Simulation summary

## TiN(001)/a-HfO2/TiN(001) (+5.2 O/nm²), Cl on N's site (in the electrode's outer plane; nearest its centre are Cl at 0.0 Å, Ti at 2.4 Å and Ti at 2.4 Å) in a stack
PBEsol on r2SCAN geometries results
remark: atoms' shifts narrowly missed their lab check; one small model of the interface; the stack has a lower, rebuilt form; includes a wider rearrangement of the stack; atoms move off their sites
initial-state N 1s binding-energy shift caused by the defect (mean over 2 atoms 3.1 Å from the defect's centre, the higher in value of 2 sorts there): 0.08 eV
initial-state N 1s binding-energy shift caused by the defect (one atom 3.2 Å from the defect's centre, the lower in value of 2 sorts there): 0.04 eV
initial-state N 1s binding-energy shift caused by the defect (one atom 3.2 Å from the defect's centre, the higher in value of 2 sorts there): 0.17 eV